DFT results

formula	symmetry	case	functional	remark	result	lab value
rhombohedral ordered NiTe$_{0.5}$Se$_{1.5}$	#166	2D form, 2-layer-thick film	rVV10	-	energy of cleavage 0.57 J/m²	-
(11$\bar{2}$0) rhombohedral ordered AlP$_{0.5}$Sb$_{0.5}$ surface	#160	thickness t = 4.1 Å	r2SCAN	-	surface energy 0.55 J/m²	-
(100) tetragonal AcZnPO surface	#129	thickness t = 14.3 Å	HSE06	-	electron affinity (EA) 2.36 eV	-
tetragonal GdPd$_{2}$O$_{4}$	#88	neutral O vacancy, 28-atom host supercell, chemical potentials taken from the elemental phases	HSE06	doubtful: it includes the strain energy of another functional's geometry	E$_{f}$ 1.73 eV	-
(010) monoclinic MgCuInTe$_{3}$ surface	#8	thickness t = 4.4 Å	MS0	-	calculated band gap E$_{g}$ 1.59 eV	-
monoclinic Nb$_{2}$Sn$_{3}$S$_{10}$	#12	2D form, 2-layer-thick film	r2SCAN+D3(BJ)	-	electron affinity (EA) 5.71 eV	-
tetragonal ordered In$_{0.75}$Al$_{0.25}$As	#115	neutral In antisite on the As site (next to 2 Al and 2 In), supercell size: 32 atoms	r2SCAN	-	average outward relaxation of the first-neighbor shell around the defect 0.149 Å; displacement d$_{max}$ of the most displaced host atom 0.206 Å	-
cubic pyrochlore Ca$_{2}$Nb$_{2}$O$_{7}$	-	-	HSE06	-	calculated largest energy gap near the Fermi level 3.045 eV; calculated energy gap between occupied and unoccupied states 3.045 eV	Ca2Nb2O7 (phase not stated): band gap = 4.3 eV (powder)
tetragonal Pt$_{3}$AuZn$_{2}$	#123	neutral O in an interstitial position, supercell size: 24 atoms	r2SCAN	-	DOS within ~0.4 eV of E$_{F}$ 0.339 states/eV per atom	-
ScRuIn	-	(10-10) film, about 11 Å thick (on the ordered crystal's own axes), with Ge for the outermost In	optB88-vdW	-	calculated band gap E$_{g}$ 0.00 eV	-
tetragonal BaAg$_{2}$Ge$_{2}$	#139	substitutional Ga impurity at the Ge site, doped with 25% gallium	HSE06	-	DOS within ~0.4 eV of E$_{F}$ 0.314 states/eV per atom	-
triclinic AgC$_{2}$N$_{2}$H$_{4}$S	#2	substitutional Cd impurity at the Ag site, 1/6 substitution	r2SCAN	-	total magnetic moment per cell 1 Bohr magnetons; largest on-site spin moment 0.147 Bohr magnetons	-
trigonal TiVPt$_{3}$Si$_{5}$	#156	substitutional Fe impurity at the Pt site (site 3 of 3), 1/9 substitution	vdW-DF-C09	-	DOS within ~0.4 eV of E$_{F}$ 0.511 states/eV per atom	-
MgPSe$_{3}$	-	substitutional Bi impurity at the Se site in a sheet, 1/24 substitution	HSE06	-	a 6.442 Å; height difference Δz between the highest and lowest atoms 4.042 Å; average distance from the dopant site to its nearest neighbor 2.584 Å; relative change in area per atom 0.603 %	-
CaNi4Si2	P42/mnm	(001) surface, 9.0 Å film	WC	-	DOS within ~0.2 eV of E$_{F}$ 0.700 states/eV per atom	-
hexagonal VB$_{2}$	-	substitutional Gd impurity at the vanadium site, 1/8 substitution	PBEsol+DMFT	-	largest persistent d-electron local moment in the paramagnet 0.183 Bohr magnetons; instantaneous d-shell moment (maximum over sites) 1.784 Bohr magnetons	-
Sr2AuZn5	P21/m	Li substituting for Au, 1 in 4	r2SCAN	-	a 4.480 Å; b 9.230 Å; c 8.705 Å; mean dopant-site bond length (CN = 3) 2.762 Å; relative change in volume per atom 1.107 %	-
triclinic BaAg$_{2}$SiSTe$_{3}$	#1	neutral S antisite on the Si site, supercell size: 32 atoms	PBEsol	-	calculated largest energy gap near the Fermi level 0.223 eV; calculated energy gap between occupied and unoccupied states 0.223 eV	-
hexagonal LaB$_{4}$C$_{4}$	#187	-	MACE-MPA-0 (machine-learned potential)	-	average volume per atom 12.7 Å^3/atom	-
Ti3N	R-3c	-	vdW-DF3-opt1	doubtful: it includes the strain energy of another functional's geometry	formation enthalpy -1.10 eV/atom	-
Ca3InO	Pm-3m	-	HISS	-	DOS within ~0.4 eV of E$_{F}$ 0.425 states/eV per atom	-
cubic Ni$_{4}$CuIn	#216	substitutional Ag impurity at the Ni site, 1/16 substitution	LDA	not the ground state; doubtful	DOS within ~0.4 eV of E$_{F}$ 0.994 states/eV per atom	-
rhombohedral Ba$_{2}$SrCr$_{2}$O$_{8}$	#160	neutral Cr vacancy (site 1 of 2), supercell size: 26 atoms	r2SCAN	doubtful	spin polarisation of the electronic states near the Fermi level 46.04 %; total magnetic moment per cell 5.609 Bohr magnetons	-
orthorhombic IrPdSi$_{2}$	#26	-	r2SCAN+SOC	-	average volume per atom 14.5 Å^3/atom	-
cubic Fr$_{2}$AgBiI$_{6}$	#225	substitutional Pb impurity at the Bi site, 1/4 substitution	r2SCAN+SOC	doubtful: it includes the strain energy of another functional's geometry	energy of substitution -0.22 eV	-
cubic RhZn$_{7}$	#225	substitutional Ir impurity at the Rh site, 1/4 substitution	r2SCAN+SOC	-	DOS within ~0.4 eV of E$_{F}$ 0.327 states/eV per atom	-
ZnCN2	I-42d	-	r2SCAN	doubtful	hole eff. mass (directional harmonic avg.) 1.710 m_0	-
monoclinic Co$_{8}$PdPtNi$_{4}$	#6	-	r2SCAN	-	DOS within ~0.4 eV of E$_{F}$ 0.991 states/eV per atom; spin polarisation of the electronic states near the Fermi level -70.91 %; largest on-site spin moment 1.998 Bohr magnetons; ΔE$_{mix}$ vs. R3m Co$_{4}$PtNi$_{2}$ and R3m Co$_{4}$PdNi$_{2}$ -1.798 meV/atom	-
triclinic ordered TaWS$_{3.5}$Te$_{0.5}$	#1	neutral W vacancy (6-fold site), supercell size: 24 atoms	rVV10	doubtful: it relaxed to a cell whose proportions differ from the given one's by over 8%	DOS within ~0.4 eV of E$_{F}$ 0.391 states/eV per atom	-
orthorhombic KNaGeO$_{3}$	#33	-	PBEsol	-	calculated largest energy gap near the Fermi level 3.160 eV; calculated energy gap between occupied and unoccupied states 3.160 eV	-
hexagonal Bi$_{2}$Si$_{3}$O$_{9}$	#176	substitutional Re impurity at the Si site, 1/6 substitution	OFR2	-	total magnetic moment per cell 1 Bohr magnetons; largest on-site spin moment 0.779 Bohr magnetons	-
monoclinic Au$_{8}$Zn$_{2}$Sn	#12	-	PET-OMAD-S (machine-learned potential)	-	average volume per atom 16.9 Å^3/atom	-